Simulation summary

At the r²SCAN+rVV10 level, a surface P atom (bonded to 2 F and N of the adsorbate; 0.8 Å above the adsorbate-free surface's top heavy atom) beside reacted NF3 (split into N (on In and P), 2 × F (on P) and F (on In)) on pristine InP(110) (surface coverage 0.68 nm⁻²) (remark: other products may be lower) shows a shortest P–F bond length to the adsorbate of 1.62 angstrom, a max. P-F bond length (substrate-adsorbate) of 1.63 angstrom and a P–N(ads) bond length of 1.66 angstrom.